[HSE06 on r²SCAN geometries] low-density a-InGaZnO4 (ρ = 5.53 g/cm³), O atom (bonded to 3 In and 1 Zn; 3.24 Å from the defect) at interstitial H (charge -1; as a hydroxyl; nearest metals Zn at 2.4 Å, Zn at 2.5 Å, Zn at 2.7 Å, In at 3.2 Å and Ga at 3.3 Å) (remark: such values missed their lab check; a learned potential made the glass; it may ionize in a larger cell; metals trap two of the electrons, and in HSE06 such forms are almost never as stable as charge +1; includes a lasting rearrangement of the glass): ¹⁷O C_Q = -2.82 MHz
[LAK on r²SCAN geometries] a-In–Ga–Zn–O with cation ratio In:Ga:Zn = 3:1:1, O atom (bonded to 2 In, 1 Ga and 1 Zn; 3.97 Å from the defect) at an O vacancy (charge 0; the missing O was bonded to 1 In and 2 Ga; nearest metals Ga at 1.6 Å, In at 1.7 Å, Ga at 2.4 Å, Zn at 2.6 Å and In at 3.4 Å) (remark: such values missed their lab check; a learned potential made the glass; the sign means little, as η is near 1): ¹⁷O C_Q = -3.18 MHz
[r²SCAN] amorphous In-Ga-Zn oxide (In:Ga:Zn = 1:1:2), O atom (bonded to 2 In and 2 Zn; 2.94 Å from the defect) at interstitial H (charge -1; as a hydroxyl; nearest metals Zn at 2.3 Å, Zn at 2.5 Å, Zn at 2.6 Å, In at 2.9 Å and Zn at 2.9 Å) (remark: such values missed their lab check; a learned potential made the glass; it may ionize in a larger cell; metals trap two of the electrons, and in HSE06 such forms are almost never as stable as charge +1; includes a lasting rearrangement of the glass): ¹⁷O C_Q = -2.48 MHz, asymmetry η_Q of the quadrupole coupling tensor = 0.54
[HSE06 on r²SCAN geometries] amorphous In-Ga oxide (In:Ga = 1:2), O atom (bonded to 1 In and 2 Ga; 3.06 Å from the defect) at an O vacancy (charge +2; the missing O was bonded to 1 In and 2 Ga; nearest metals Ga at 2.1 Å, In at 2.1 Å, Ga at 2.2 Å, Ga at 2.6 Å and Ga at 3.4 Å) (remark: such values missed their lab check; a learned potential made the glass; includes a lasting rearrangement of the glass): ¹⁷O C_Q = 5.17 MHz